Computed values

adsorbed H atom on PtSi(011) with Si termination, axes b < a < c, the most weakly bound atom of an adsorbed layer of 10.1 H atoms/nm² (8 per cell), with the others left on the surface, most stable site
functional: rev-vdW-DF2
remark: metastable, as a structure with two adatoms bonded lies lower
h_H above the clean-surface top atomic plane: 0.72 Å
minimum H–Pt interatomic distance: 1.63 Å
distance from H to its nearest H neighbor in the adlayer: 2.84 Å
AIM atomic charge q_H: -0.08 e

hydrogen atom adsorbed on the (100) surface of molybdenum, least strongly bound atom of the H adlayer (15.1 nm⁻², 12 per cell), lowest-energy site, other adatoms remaining on the surface
functional: rev-vdW-DF2
h_H above the clean-surface top atomic plane: 1.09 Å
minimum H–Mo interatomic distance: 1.87 Å
d_H–H (H atom to closest H): 2.24 Å
distance from H to its nearest H neighbor in the adlayer: 2.24 Å
AIM atomic charge q_H: -0.36 e

transition state for diffusion of H into the Si/Ti-terminated C54-TiSi2(131) surface, axes a < b < c, the most weakly bound atom of an adsorbed layer of 9.5 H atoms/nm² (7 per cell), with the others left on the surface, between its most stable site up to 2.15 Å deep and that 2.15 to 4.3 Å deep
functional: rev-vdW-DF2
h_H above the clean-surface top atomic plane: -3.65 Å
minimum H–Si interatomic distance: 1.69 Å
minimum H–Ti interatomic distance: 1.74 Å
distance from H to its nearest H neighbor in the adlayer: 5.08 Å
AIM atomic charge q_H: -0.69 e

adsorbed H atom on Ti5Si3(0001) with mixed Si–Ti termination, least strongly bound atom of the H adlayer (10.4 nm⁻², 5 per cell), lowest-energy site, other adatoms remaining on the surface
functional: rev-vdW-DF2
h_H above the clean-surface top atomic plane: 0.96 Å
minimum H–Si interatomic distance: 1.65 Å
d_H–H (H atom to closest H): 1.90 Å
minimum H–Ti interatomic distance: 2.08 Å
distance from H to its nearest H neighbor in the adlayer: 1.90 Å
AIM atomic charge q_H: -0.60 e